FrRb3Se2 (P-4m2), neutral Fr vacancy, 24-atom cell | LAK | net spin moment of the cell 1 μB | largest spin moment on one atom 0.084 μB
NaAuSe$_2$ (P2$_1$/c, No. 14), neutral Au vacancy, 32-atom simulation cell | r2SCAN+D3(BJ) | net spin moment of the cell 0.973 μB | largest spin moment on one atom 0.199 μB
Ag2MnGeTe4 (I-42m), neutral Mn interstitial, 32-atom cell | HSE06 | net spin moment of the cell 24 μB | largest spin moment on one atom 4.512 μB
Al4CO4 (Cmc21), Nb substituting for Al (site 3 of 3), 4.17% Nb | TM | net spin moment of the cell 2.001 μB
VO$_3$ (C2/m, No. 12), substitutional P impurity at the O site (site 3 of 6), 8.33% P substitution | BEEF-vdW | net spin moment of the cell 3 μB | largest spin moment on one atom 1.225 μB
thortveitite-type Sc$_2$Ge$_2$O$_7$ (C2/m, No. 12), substitutional Li impurity at the Ge site, 25% Li substitution | AK13 | net spin moment of the cell 3 μB | largest spin moment on one atom 0.682 μB
BeZn$_3$S$_4$ (P$\bar{4}$3m, No. 215), substitutional Ga impurity at the Zn site, 1 out of 12 | PBEsol | net spin moment of the cell 0.926 μB | largest spin moment on one atom 0.234 μB
Mo$_3$VS$_6$Se$_2$ (P$\bar{6}$m2, No. 187), substitutional Sb impurity at the Mo site (site 2 of 2), 1 out of 9 | r2SCAN+rVV10 (remark: doubtful: the moment doesn't fit the electron count, so bands are partly filled on this k-mesh) | net spin moment of the cell 2.994 μB | largest spin moment on one atom 1.060 μB
ordered MnClBr$_{0.5}$I$_{0.5}$ (Cm, No. 8), neutral Mn self-interstitial, 24-atom simulation cell | r²SCAN (remark: doubtful: the moment doesn't fit the electron count, so bands are partly filled on this k-mesh) | net spin moment of the cell 4.171 μB | largest spin moment on one atom 4.497 μB
Mg$_3$BN$_3$ (P6$_3$/mmc, No. 194), substitutional Pt impurity at the B site, 1 out of 6 | r²SCAN | net spin moment of the cell 1 μB | largest spin moment on one atom 0.400 μB
Bi4Si3O12 (I-43d), Co substituting for Si, 1 in 6 | GAM | net spin moment of the cell 5 μB | largest spin moment on one atom 2.967 μB
GeSi$_2$N$_4$ (P2$_1$/m, No. 11), substitutional Ga impurity at the Si site (site 2 of 2), 25% Ga substitution | r²SCAN | net spin moment of the cell 1 μB | largest spin moment on one atom 0.267 μB
SrV3O7 (Pmmn), In substituting for V (10-fold site), 1 in 12 | DD-r2SCANH | net spin moment of the cell 10 μB | largest spin moment on one atom 1.053 μB
HfSn$_4$SSe$_9$, substitutional As impurity at the Se site (site 2 of 9) in a sheet, 1 out of 18 | HSE06 (remark: doubtful) | net spin moment of the cell 0.000 μB | largest spin moment on one atom 0.000 μB
LaCrP$_2$O$_8$ (P$\bar{3}$, No. 147), neutral interstitial H, 36-atom simulation cell | r²SCAN | net spin moment of the cell 10 μB | largest spin moment on one atom 3.293 μB
post-perovskite MgGeO$_3$, substitutional Co impurity at the Mg site, 1 out of 6 | r²SCAN | net spin moment of the cell 3 μB | largest spin moment on one atom 2.591 μB
In$_2$S$_3$, substitutional Cl impurity at the S site (site 3 of 3) in a sheet, 1 out of 12 | LDA (remark: doubtful) | net spin moment of the cell 0.333 μB | largest spin moment on one atom 0.090 μB
scheelite LaNbO$_4$, substitutional Ga impurity at the Nb site, 1 out of 8 | HSE06 | net spin moment of the cell 2 μB | largest spin moment on one atom 0.414 μB
CsAcTe$_2$ (R$\bar{3}$m, No. 166), substitutional Sb impurity at the Te site, 7.14% Sb substitution | r2SCAN+D3(BJ)-ATM | net spin moment of the cell 1 μB | largest spin moment on one atom 0.547 μB
La$_6$P$_3$As$_2$Bi (P$\bar{1}$, No. 2), neutral As vacancy, 36-atom simulation cell | r²SCAN (remark: doubtful: the moment doesn't fit the electron count, so bands are partly filled on this k-mesh) | net spin moment of the cell 1.177 μB | largest spin moment on one atom 0.039 μB
ordered Sn$_{0.0625}$Ge$_{0.75}$Si$_{0.1875}$ (P3m1, No. 156), substitutional As impurity at the Si site (site 2 of 3), 1 out of 9 | LDA (remark: doubtful) | net spin moment of the cell 0.000 μB | largest spin moment on one atom 0.000 μB
GdPd2O4 (I41/a), neutral C interstitial, 28-atom cell | HSE06 (remark: doubtful: the cells may be in different spin or electronic states, so their differences needn't come from the stated change) | net spin moment of the cell 26 μB
high-temperature tetragonal NbPO$_5$, substitutional Sn impurity at the Nb site, 1 out of 4 | revTPSS | net spin moment of the cell 1 μB | largest spin moment on one atom 0.551 μB
NaBaBO3 (C2/m), neutral Ba vacancy, 48-atom cell | r²SCAN | net spin moment of the cell 2 μB | largest spin moment on one atom 0.150 μB